When BeTe (beryllium telluride) in F-43m, cubic (at a pressure of 4 GPa) is calculated with DFT (PBEsol), the isotropic Poisson ratio (VRH) is 0.259, the polycrystalline longitudinal elastic wave velocity v_l is 4.958 km/s, the polycrystalline transverse sound velocity is 2.828 km/s and the Debye temperature from elastic constants is 340.1 K.

When SnPb2S2Se in I4/mmm, tetragonal is calculated with PET-OMAD-S (machine-learned potential) (remark: without LO-TO splitting), the ω_max(Γ) is 171 cm⁻¹.

We ran DFT (PBEsol) on V (vanadium) in Im-3m, cubic (at a pressure of 12 GPa) and found that its B_0 is 241 GPa. Measurements on V (Im-3m) at ambient pressure find a bulk modulus of 154 GPa (single crystal, 298 K, from single-crystal elastic constants).

We ran DFT (PBE) on tetragonal titanium hydride (at a pressure of 5 GPa) and found that its density of electronic states g(E) within roughly 0.2 eV on either side of the Fermi level is 0.359 states/eV per atom, its average electron speed at the Fermi level is 2.616 10⁵ m/s, its direction-averaged ω_p is 3.200 eV, its bare in-plane plasma frequency ω_p,ab is 3.122 eV, its ω_p ∥ c is 3.351 eV and its direction-averaged ρλ is 15.44 10⁻¹⁶ Ω m².

When face-centered cubic aluminum ([001] axis strained uniaxially by +1%) is calculated with DFT (PBEsol), the ρλ perpendicular to the c-axis is 5.116 10⁻¹⁶ Ω m², the out-of-plane (c-axis) ρλ product is 4.948 10⁻¹⁶ Ω m², the strain energy is 0.556 meV atom⁻¹ and the uniaxial stress (+ tensile, − compressive) is 0.882 GPa.

We ran PET-MAD-S 1.6 (machine-learned potential) on hcp silver in P6_3/mmc, hexagonal ((0001)-plane biaxial strain: +1%) and found that its strain energy is 1.625 meV atom⁻¹ and its direction-averaged in-plane stress σ_ip (positive for tension) is 1.444 GPa.

When Sc3AlC in Pm-3m, cubic (constrained to the Ti3AlC lattice) is calculated with DFT (r2SCAN), the ⟨d_NN⟩ is 2.256 Å and the average of the 2 shortest interatomic distances from the Sc site is 2.084 Å.

We ran DFT (PBEsol) on YSe (yttrium monoselenide) in Fm-3m, cubic (constrained to the YS lattice) (remark: doubtful) and found that its λ_ep is 0.544.